DFT results

## C$_5$Ti$_3$V$_2$ in No. 12, (010) facet, 6.3 Å film
v2-sregTM results
work function φ: 4.07 eV

## CoRh$_2$Ru in No. 123, (110) facet, 5.6 Å film
DFT (PBEsol) results
work function φ: 5.00 eV

## Ga$_2$PtY$_2$ in No. 12, (010) facet, 6.4 Å film
DFT (PBEsol) results
work function φ: 3.85 eV

## MgPtIn in I4mm, (100) surface, 5.2 Å film
DFT (r2SCAN) results
work function φ: 4.12 eV

## Al$_2$CoRh in No. 225, (110) facet, 12.3 Å film
DFT (r2SCAN) results
work function φ: 4.93 eV

## Cu$_3$In in No. 139, (100) facet, 7.6 Å film
DFT-LDA results
work function φ: 4.71 eV

## Ru2CuAl3 in P4/nmm, (100) surface, 6.3 Å film
HSE12s results
work function φ: 4.85 eV

## Bi$_2$PtSr$_6$ in No. 189, (10-10) facet, 7.6 Å film
r2SCAN+SOC results
work function φ: 2.56 eV

## Y2Ta2C3 in C2/m, (001) surface, 5.4 Å film
HSE12s results
work function φ: 3.93 eV

## Rh$_5$Zn, (101) slab, about 10 Å thick ({331} on the underlying cubic axes), with Pt for the outermost Rh
SOGGA results
work function φ: 4.97 eV

## Hf$_4$NO in No. 14, (110) facet, 9.3 Å film
hybrid DFT (HSE06) results
work function φ: 3.13 eV

## CS$_5$Y$_5$ in No. 12, (010) facet, 8.1 Å film
DFT-LDA results
work function φ: 3.49 eV

## Ba$_2$CaSr$_6$ in No. 12, (100) facet, 12.5 Å film
DFT (PBEsol) results
work function φ: 2.51 eV

## CuMg$_3$Sc$_4$ in No. 123, (110) facet, 9.2 Å film
hybrid DFT (HSE06) results
work function φ: 3.48 eV

## AgFeZr$_4$, (110) slab, about 9 Å thick
vdW-DF-cx results
work function φ: 2.66 eV

## Ba$_8$Ca in No. 139, (100) facet, 12.8 Å film
DFT (r2SCAN) results
work function φ: 2.33 eV

## GaInLaY, (110) slab, about 8 Å thick, with Sn for the outermost In
DFT (PBEsol) results
work function φ: 3.63 eV

## GaSbSe$_2$Te, $\mathrm{Br_{Se}}$ (2-fold site) in a sheet, 1 in 8
TASK results
remark: doubtful
work function φ: 4.86 eV

## In$_3$Ir in No. 62, (110) facet, 5.5 Å film
DFT (PBEsol) results
work function φ: 4.34 eV

## Co$_2$ScTi in No. 225, (110) facet, 8.5 Å film
DFT-LDA results
work function φ: 3.60 eV

## CuIn3 in P21/m, (010) surface, 3.9 Å film
hybrid DFT (HSE06) results
work function φ: 4.13 eV

## C$_5$Ta$_2$Zr$_4$ in No. 12, (110) facet, 9.3 Å film
DFT (PBEsol) results
work function φ: 2.76 eV

## MgIn2P2 in P63/mmc, (10-10) surface, 13.6 Å film
DFT (PBEsol) results
work function φ: 4.92 eV

## Ti2Pt3Cu3 in R32, (10-10) surface, 6.1 Å film
DFT (PBEsol) results
work function φ: 4.59 eV

## Nb2W5 in R-3m, (0001) surface, 6.4 Å film
optB88-vdW results
work function φ: 4.44 eV

## ScZr2Fe, (001) film, about 8 Å thick (on the ordered crystal's own axes)
DFT (PBEsol) results
work function φ: 3.77 eV

## AuCu$_2$Sn$_3$ in No. 148, (11-20) facet, 7.3 Å film
hybrid DFT (HSE06) results
work function φ: 4.23 eV

## HfCo2B2 in I4/mmm, (100) surface, 5.1 Å film
DFT (PBEsol) results
work function φ: 4.66 eV

## Ga$_2$La$_2$Mg, (100) slab, about 8 Å thick (on the ordered crystal's own axes), with Si for the outermost Ga
DFT-LDA results
work function φ: 2.78 eV

## AuNi$_2$Sn$_4$ in No. 166, (10-11) facet, 7.2 Å film
DFT (r2SCAN) results
work function φ: 4.42 eV

## ScZrRh2 in Fm-3m, (110) surface, 11.4 Å film
hybrid DFT (HSE06) results
work function φ: 4.11 eV

## Ta3Te2 in I4/mmm, sheet, 2 layers
HSE06+D3(BJ) results
work function φ: 3.71 eV